First-principles data

Formula; Symmetry; Case; Theory; Remark; E_f [eV]
hafnium(IV) iodide; P-1, No. 2; neutral H at an interstitial site (H_{i}), Hf-rich environment, 30 atoms per supercell; MACE-MPA-0+D3(BJ) (machine-learned potential); -; 0.83
Pt3B; P2221, No. 17; neutral H at an interstitial site (H_{i}), Pt-rich environment, 32 atoms per supercell; optB88-vdW; doubtful: it includes the strain energy of another functional's geometry; 0.30